Computed values

* BaSm2PtO5 (space group P4/mbm), V on Pt's site: r2SCAN with HSE06 band edges unpaired electrons (charge +2) 1, unpaired electrons (charge -2) 1
* wurtzite GaN, fluorine–beryllium complex (F_i–Be_Ga): DFT (r2SCAN) (remark: Be_Ga–F_i can rearrange into a lower defect; F_i can rearrange into a lower defect) binding energy (positive if they attract) (Be_Ga(-1) + F_i(+1) → Be_Ga–F_i(0)) 1.78 eV, binding energy (positive if they attract) (Be_Ga(-1) + F_i(0) → Be_Ga–F_i(-1)) 0.92 eV, binding energy (positive if they attract) (Be_Ga(-1) + F_i(-1) → Be_Ga–F_i(-2)) -0.61 eV
* Ca3Cr3(PO4)4 (space group P-1), (100) surface, ending in Ca over O: r2SCAN+U outer atoms move out from slab middle (Ca) -0.30 Å
* In4SeS3 (space group #31): hybrid DFT (HSE06) calculated layer band gap 2.13 eV
* Zn4B6O12Te (space group I-43m), (110) surface, ending in half a plane of B over 2 O: DFT (r2SCAN) filled surface states above valence top 0.46 eV, empty surface states below conduction bottom 0.92 eV, tensile surface stress averaged over directions 0.4 N/m
* BaTe (barium telluride) (space group #194), substitutional nitrogen impurity at the tellurium site (N_Te): r2SCAN+rVV10 with HSE06 band edges (remark: further charges may be stable) transition level above valence band (+1/-1) 1.26 eV, transition level below conduction band (+1/-1) 0.75 eV
* chalcopyrite ZnSiSb2, substitutional thulium impurity at the zinc site (Tm_Zn), under the most favorable growth conditions for the defect: r2SCAN+rVV10 with HSE06 band edges formation energy with Fermi level at valence band top (charge +1) 2.09 eV, formation energy with Fermi level at valence band top (charge 0) 2.84 eV, formation energy with Fermi level at valence band top (charge -1) 3.63 eV, formation energy with Fermi level at valence band top (charge -2) 5.05 eV, formation energy with Fermi level at valence band top (charge -3) 5.66 eV
* Rb2Bi2(SeO3)3F2 (space group #8), substitutional chlorine impurity at the oxygen site (Cl_O), 4b (0.31, 0.22, 0.04): r2SCAN with HSE06 band edges (remark: further charges may be stable) zero phonon line (electron capture at charge +1) 2.48 eV, relaxation energy (electron capture at charge +1) 1.49 eV, mean phonon energy (electron capture at charge +1) 51 meV, lower bound on the Huang Rhys factor (electron capture at charge +1) 29.2, classical barrier to nonradiative capture (electron capture at charge +1) 0.17 eV, emission peak if radiative (electron capture at charge +1) 0.99 eV
* cuprite (Cu2O), zinc–zinc complex (Zn_Cu–Zn_Cu): hybrid DFT (HSE06) (remark: the host may rearrange around Zn_Cu–Zn_Cu(-1)) binding energy (positive if they attract) (Fermi level at the conduction band's bottom) 0.99 eV
* La2BiCuS5 (lanthanum bismuth copper sulfide) (space group #62), (001)-oriented surface, Cu-terminated, with S beneath, from the bulk band edges: hybrid DFT (HSE06) ionization energy 5.5 eV
* Cu2SiSeS2 (space group #44), substitutional magnesium impurity at the copper site (Mg_Cu): hybrid DFT (HSE06) transition level above valence band (+1/0) 1.22 eV, transition level below conduction band (+1/0) 0.04 eV
* GeSbTe3 (space group R-3), (10-14) surface, ending in Te over Te, Sb and Ge: r2SCAN+rVV10 outer atoms move out from slab middle (Te) -0.04 Å
* Sr3P14 (space group P21/c), (010) surface, ending in half a plane of SrP2 over P, from the bulk band edges: hybrid DFT (HSE06) ionization energy 4.7 eV
* Tb4Bi3 intermetallic (space group #220), (100)-oriented surface, terminated by half a layer of Bi, with 2 Tb beneath: r2SCAN+rVV10 work function 3.5 eV
* LaB2C2 (100) (space group #127), La-terminated, with B beneath: DFT (r2SCAN) work function 2.1 eV
* K2SnCl4·H2O (001) (space group #62), terminated by 2 Cl, with 2 K beneath: DFT (r2SCAN) surface energy 0.2 J/m2
* AgAlSe2 (silver aluminum selenide) (space group #166), (01-18)-oriented surface, Se-terminated, with AgAl beneath: DFT (r2SCAN) tensile surface stress averaged over directions 1.2 N/m
* CH10AlFN2O6P2 (space group #63), substitutional silicon impurity at the aluminum site (Si_Al), in equilibrium with the host's decomposition products: r2SCAN+rVV10 with HSE06 band edges (remark: further charges may be stable) formation energy with Fermi level at valence band top (charge +1) -2.80 eV, formation energy with Fermi level at valence band top (charge -1) 9.41 eV
* ScInTe3 (scandium indium telluride) (space group #36), vacant tellurium site (Va_Te), under growth conditions most conducive to the defect, on the 4a site at (0, 0.06, 0.75): r2SCAN+rVV10 with HSE06 band edges (remark: further charges may be stable) formation energy with Fermi level in mid gap 1.52 eV
* MgAl2SiN4 (space group #121), substitutional carbon impurity at the nitrogen site (C_N): hybrid DFT (HSE06) transition level above valence band (+2/+1) 0.34 eV, transition level below conduction band (+2/+1) 4.14 eV, transition level above valence band (+1/0) 0.88 eV, transition level below conduction band (+1/0) 3.60 eV, transition level above valence band (0/-1) 2.35 eV, transition level below conduction band (0/-1) 2.14 eV
* InAlSb2 (indium aluminum antimonide) (space group #160), substitutional silicon impurity at the aluminum site (Si_Al): r2SCAN+rVV10 with HSE06 band edges emission width at 300 K (hole capture at charge 0) 0.21 eV
* Rb2Te3 (rubidium telluride) (space group #62), substitutional fluorine impurity at the tellurium site (F_Te), multiplicity 4, Wyckoff letter c, fractional position 0.24, 0.25, 0.78: DD-RSH-CAM transition level above valence band (+1/0) 0.55 eV, transition level below conduction band (+1/0) 1.08 eV, transition level above valence band (0/-1) 0.82 eV, transition level below conduction band (0/-1) 0.81 eV
* Ca3AlP3 (calcium aluminum phosphide) (space group #62), phosphorus self-interstitial (P_i): r2SCAN with HSE06 band edges (remark: further charges may be stable) transition level above valence band (0/-1) 1.09 eV, transition level below conduction band (0/-1) 0.47 eV
* Sc3AsSe2 (011) (space group #71), terminated by half a layer of Sc, with Se, Sc and As beneath: DFT (r2SCAN) surface energy 1.1 J/m2
* MnFeV4O12 (manganese iron vanadium oxide) (space group #5), (010)-oriented surface, terminated by 2 O, with MnV2 beneath, from the bulk band edges: r2SCAN+U electron affinity 5.6 eV
* HfSiO4 (space group I41/amd), F on O's site: r2SCAN with HSE06 band edges transition level above valence band (+1/-1) 5.39 eV, transition level below conduction band (+1/-1) 1.85 eV
* litidionite (KNaCuSi4O10), (01-1)-oriented surface, terminated by half a layer of O, with Si, O, half a layer of O and O beneath, from the bulk band edges: DFT (r2SCAN) ionization energy 6.0 eV
* cubic Sc2O3, magnesium–fluorine complex (Mg_Sc–F_O): DFT (r2SCAN) transition level above valence band (+1/0) -0.13 eV
* SrCuScS3 (strontium copper scandium sulfide) (space group #63), substitutional zirconium impurity at the scandium site (Zr_Sc): r2SCAN with HSE06 band edges (remark: further charges may be stable) zero phonon line (hole capture at charge 0) 1.56 eV, relaxation energy (hole capture at charge 0) 0.31 eV, mean phonon energy (hole capture at charge 0) 31 meV, lower bound on the Huang Rhys factor (hole capture at charge 0) 9.9, classical barrier to nonradiative capture (hole capture at charge 0) 1.26 eV, emission peak if radiative (hole capture at charge 0) 1.25 eV
* CaIn3Bi4 intermetallic (space group #12), (100)-oriented surface, terminated by half a layer of Bi, with CaIn3 beneath: r2SCAN+rVV10 work function 4.3 eV
* TiV2N (titanium vanadium nitride) (space group #129), (100)-oriented surface, TiV2N-terminated, with TiV2N beneath: DFT (r2SCAN) surface energy 2.7 J/m2
* GaSb1−xAsx (x = 0.511) (space group #216), random alloy: r2SCAN+rVV10 mixing energy 25.4 meV/atom, interaction parameter 0.203 eV per shared site, density 5.50 g/cm³, volume above Vegard's law 0.0 %